Calculated properties

r2SCAN+rVV10 predicts that an isolated slab with 6 metal-atom layers built from bulk P42/nmc ZrO2 in the (101) orientation (indexed with a = 3.6 Å, b = 3.6 Å, c = 5.2 Å, no adsorbates, In-doped in the second cation layer, 2 In on Zr sites and 1 O vacancy per 45 Å² cell) (remark: not checked against measurements; the k-mesh can miss a band edge) has an ionisation energy at the face closer to the dopants of 6.24 eV, a VBM depth below the far-side vacuum level of 7.15 eV, an electron affinity of the surface near the dopants of 2.25 eV, an electron affinity (EA) at the face farther from the dopants of 3.16 eV and a computed bandgap energy (counting any surface states) of 3.99 eV.

one-shot HSE06 on r2SCAN+rVV10 orbitals and geometries gives an isolated slab with 8 metal-atom layers built from bulk antipolar Pbca ZrO2 in the (210) orientation (hkl in the 10.1 × 5.3 × 5.1 Å cell setting, 3 H2O/74 Å² adsorbed on each face) (remark: this method missed its lab check; sensitive to the arrangement of H; the k-mesh can miss a band edge) an IE from the bulk valence band edge (two-face mean) of 7.36 eV.

r2SCAN+rVV10 gives an unsupported ultrathin film of rutile-phase GeO2 (P42/mnm) consisting of 4 cation planes parallel to (110) (2×1 lateral cell, per face 1 × 3 O taken out and 1 × 2 N put in their place, per 36 Å² cell) (remark: the same calculation in HSE06 missed its lab check; the k-mesh can miss a band edge) an IE from the bulk valence band edge (two-face mean) of 8.16 eV.

r2SCAN+rVV10 predicts that a free-standing (101) film of 8 cation layers cut from polar orthorhombic (Pca21) Hf0.5Zr0.5O2 (polar axis c, Hf and Zr in alternate planes, with 3 × (O added as a peroxide) on each face per 37 Å² cell) (remark: the same calculation in HSE06 missed its lab check; the k-mesh can miss a band edge) has a bulk-referenced ionization potential of the positively polarized surface of 7.19 eV and an ionisation energy from the bulk band edge (polarisation's negative face) of 9.10 eV.

one-shot HSE06 on r2SCAN+rVV10 orbitals and geometries predicts that a freestanding (001)-oriented ZrO2 thin film 6 cation layers thick, cut from the ferroelectric orthorhombic Pca2_1 phase (P along c, 1×2 supercell, 2 × (OH⁻ on the P+ face, H⁺ on the P− face), 1 La_Zr and 1 F_O per 53 Å² cell, dopants in the surface cation layer of the P+ face) (remark: not checked against measurements; sensitive to the arrangement of H; the k-mesh can miss a band edge) has an ionization potential of the positively poled surface of 7.54 eV, an IE of the P⁻ face of 6.49 eV, an electron affinity (positive polarization face) of 2.35 eV, an E_vac − E_CBM at the negative polar face of 1.30 eV and a computed bandgap energy (counting any surface states) of 5.19 eV.

r2SCAN+rVV10 gives a free-standing (111) film of 6 cation layers cut from polar orthorhombic (Pca21) HfO2 (polar axis c, with 1 × (OH⁻ added on the positive face and H⁺ added on the negative face), doped with 1 La for Hf and 1 interstitial H per 45 Å² cell, dopants in the outermost cation layer at the polarization's negative face) (remark: not checked against measurements; sensitive to the arrangement of H; the k-mesh can miss a band edge) an ionization potential of the positively poled surface of 6.52 eV, an IE of the P⁻ face of 5.04 eV, an electron affinity (positive polarization face) of 2.35 eV, an E_vac − E_CBM at the negative polar face of 0.87 eV and a computed bandgap energy (counting any surface states) of 4.17 eV.

one-shot HSE06 on r2SCAN+rVV10 orbitals and geometries predicts that a substrate-free brookite-type TiO2 film ((010) orientation, 6 cation layers) (hkl in the 9.2 × 5.4 × 5.1 Å cell setting, 2 H2O/47 Å² adsorbed on each face) (remark: this method missed its lab check; sensitive to the arrangement of H; the k-mesh can miss a band edge) has an IE from the bulk valence band edge (two-face mean) of 7.80 eV.

one-shot HSE06 on r2SCAN+rVV10 orbitals and geometries predicts that an unsupported ultrathin film of rutile-phase SnO2 (P42/mnm) consisting of 4 cation planes parallel to (110) (2×1 supercell, 2 × (O adsorbed as peroxide) per 43 Å² cell on each surface) (remark: not checked against measurements; the k-mesh can miss a band edge) has a two-surface average ionization energy (IE) of 8.30 eV, a mean electron affinity of the two faces of 6.48 eV and a computed bandgap energy (counting any surface states) of 1.82 eV.

one-shot HSE06 on r2SCAN+rVV10 orbitals and geometries gives an isolated slab with 8 metal-atom layers built from bulk P42/nmc HfO2 in the (110) orientation (indices based on a 3.6 × 3.6 × 5.2 Å unit cell, bare surfaces) (remark: this method missed its lab check; it may have no barrier to the lower form; only metastable; the k-mesh can miss a band edge) an IP (bulk VBM, higher-vacuum-level side) of 8.91 eV and an ionization energy from the bulk VBM at the surface with the lower vacuum level of 8.84 eV.

one-shot HSE06 on r2SCAN+rVV10 orbitals and geometries gives a free-standing (111) film of 6 cation layers cut from monoclinic (P21/c) Hf0.5Zr0.5O2 (Hf and Zr in alternate planes, bare, doped with 1 La for Hf and 1 interstitial H per 49 Å² cell, dopants in the middle layers) (remark: not checked against measurements; the k-mesh can miss a band edge) an ionization potential (IP) at the face with the higher vacuum level of 7.87 eV, an ionisation energy on the lower-vacuum-level side of 7.83 eV, an electron affinity (E_vac − EC), higher-E_vac face of 2.49 eV, an EA (lower-vacuum-level face) of 2.45 eV and a computed bandgap energy (counting any surface states) of 5.38 eV.

one-shot HSE06 on r2SCAN+rVV10 orbitals and geometries predicts that a free-standing (111) film of 6 cation layers cut from cubic (fluorite, Fm-3m) CeO2 (1×2 cell, bare, doped with 1 Hf for Ce per 102 Å² cell, dopants in the outermost cation layer) (remark: not checked against measurements; the k-mesh can miss a band edge) has an ionisation energy at the face closer to the dopants of 7.04 eV and a VBM depth below the far-side vacuum level of 7.01 eV.

one-shot HSE06 on r2SCAN+rVV10 orbitals and geometries gives a free-standing (101)-oriented anatase TiO2 film (I41/amd, 6 cation layers thick) (2×1 supercell, non-passivated, 2 Y_Ti and 1 V_O in each 39 Å² cell, dopants placed in the interior (middle) layers) (remark: not checked against measurements; the k-mesh can miss a band edge) an ionization potential (IP) at the face with the higher vacuum level of 8.39 eV and an ionisation energy on the lower-vacuum-level side of 8.21 eV.